[HSE06] Ti3AlC (R-3m), Mo substituting for Al, 1 in 7: substitutional energy = 1.31 eV
[HSE06] CsSrCl3 (P4/mbm), Se substituting for Cl (2-fold site), 1 in 18: substitutional energy = 3.09 eV
[GGA-PBEsol] Ti₄P₃ (No. 220), As_P center, 1 out of 12: substitutional energy = 0.75 eV
[HSE06] BaH₂TeO₂F₄ (No. 31), Al_Te center, 1 out of 4: substitutional energy = -3.93 eV
[r²SCAN] rhombohedral LaAlO₃, Pd_Al center, 1 out of 8: substitutional energy = 8.77 eV
[MS-PBEl] Sc₂GeSe₄ (No. 160), Br_Se center (site 1 of 4), 1 out of 16 (remark: doubtful: it includes the strain energy of another functional's geometry): substitutional energy = 0.20 eV
[rev-vdW-DF2] D022 TaAl₃, Sb_Al center (site 1 of 2), 1 out of 27 (remark: doubtful: it includes the strain energy of another functional's geometry): substitutional energy = 2.29 eV
[r²SCAN] Sr₂MgTeO₆ (No. 12), S_O center (5-fold site), 1 out of 24: substitutional energy = 4.11 eV